Sb-doped MoSi2(110)/Si(111) interface (Sb on Si site), sheet concentration of 1.95×10¹⁴ atoms/cm² / HSE06 (remark: the contact is strongly strained; an idealized interface; the same calculation in r2SCAN failed its lab check) / segregation energy (from the interior of Si) -0.93 eV / segregation energy (from the interior of MoSi2) -2.40 eV / partition energy (inside MoSi2 less inside Si) 1.46 eV
a-TiO1.71N0.19 gate dielectric on GaN / r2SCAN with hybrid band edges (remark: a learned potential made the glass; this method failed a lab check: barrier for electrons) / electron barrier 0.40 eV
SrRuO3(010) on top of AlGaAs2(001) [zincblende (100)] / r2SCAN+rVV10 / shortest distance across 1.83 Å / interface dipole 0.52 eV
Al0.125Ga0.875P0.875Sb0.125/In0.375Al0.625As0.625P0.375 heterostructure, (001) orientation, at the in-plane lattice constant of AlAs0.875P0.125 / HSE06 + SOC / electron barrier from the first layer into the second 0.046 eV / hole barrier from the first layer into the second 0.260 eV / computed first layer's gap 1.559 eV / computed second layer's gap 1.865 eV